PdPtLiZn (#139) by PET-OMAD-S (machine-learned potential) → elastic constant C44 74.69 GPa, Poisson's ratio (Hill average) 0.319, longitudinal speed of sound in a polycrystal 4.128 km/s, transverse speed of sound in a polycrystal 2.128 km/s, elastic Debye temperature 300.7 K
Ag3Cu3Al (R3m) by SevenNet-l3i5 (machine-learned potential) → elastic constant C44 27.63 GPa, Poisson's ratio (Hill average) 0.370, longitudinal speed of sound in a polycrystal 4.072 km/s, transverse speed of sound in a polycrystal 1.852 km/s, elastic Debye temperature 251.4 K
Al8N3As4Sb (#156) by MACE-MPA-0 (machine-learned potential) (remark: doubtful: it relaxed to a cell whose proportions differ from the given one's by over 8%) → elastic constant C44 35.12 GPa, Poisson's ratio (Hill average) 0.349, longitudinal speed of sound in a polycrystal 5.660 km/s, transverse speed of sound in a polycrystal 2.722 km/s, elastic Debye temperature 345.6 K
MnCo2Ni (I-4m2) by SevenNet-l3i5 (machine-learned potential) → elastic constant C44 160.6 GPa, Poisson's ratio (Hill average) 0.308, longitudinal speed of sound in a polycrystal 5.857 km/s, transverse speed of sound in a polycrystal 3.083 km/s, elastic Debye temperature 461.6 K
Zr2GeC MAX phase (P63/mmc) by PET-MAD-S 1.6 (machine-learned potential) → elastic constant C44 125.1 GPa, Poisson's ratio (Hill average) 0.228, longitudinal speed of sound in a polycrystal 6.120 km/s, transverse speed of sound in a polycrystal 3.631 km/s, elastic Debye temperature 469.6 K
MgAg2MoSe4 (#82) by PET-OMat-S (machine-learned potential) (remark: not the ground state) → elastic constant C44 18.45 GPa, Poisson's ratio (Hill average) 0.374, longitudinal speed of sound in a polycrystal 3.651 km/s, transverse speed of sound in a polycrystal 1.640 km/s, elastic Debye temperature 183.8 K
Ru2Ga2Ge (#164) by MACE-MPA-0 (machine-learned potential) → elastic constant C44 39.78 GPa, Poisson's ratio (Hill average) 0.351, longitudinal speed of sound in a polycrystal 4.767 km/s, transverse speed of sound in a polycrystal 2.283 km/s, elastic Debye temperature 302.7 K
Pt2GeSi (#129) by PET-OMat-S (machine-learned potential) → elastic constant C44 52.38 GPa, Poisson's ratio (Hill average) 0.365
VMnNi2 (#139) by MACE-MPA-0 (machine-learned potential) → elastic constant C44 134.5 GPa, Poisson's ratio (Hill average) 0.260
Sc2TiLaO6 (#146) by MACE-MPA-0 (machine-learned potential) → elastic constant C44 51.35 GPa, Poisson's ratio (Hill average) 0.334, longitudinal speed of sound in a polycrystal 6.415 km/s, transverse speed of sound in a polycrystal 3.200 km/s, elastic Debye temperature 458.7 K
CoPd2Cu3Sn6 (#156) by MACE-MPA-0 (machine-learned potential) → elastic constant C44 41.23 GPa, Poisson's ratio (Hill average) 0.352, longitudinal speed of sound in a polycrystal 3.818 km/s, transverse speed of sound in a polycrystal 1.824 km/s, elastic Debye temperature 227.3 K
Co3Al2 (R-3m) by MACE-MPA-0 (machine-learned potential) → elastic constant C44 28.39 GPa, Poisson's ratio (Hill average) 0.359, longitudinal speed of sound in a polycrystal 5.529 km/s, transverse speed of sound in a polycrystal 2.591 km/s, elastic Debye temperature 372.1 K